Ge4Se3S [P-1], interstitial Na, an ordered alloy by r2SCAN+rVV10 → distance between Na and its nearest neighbor S in the +1 charge state 2.50 Å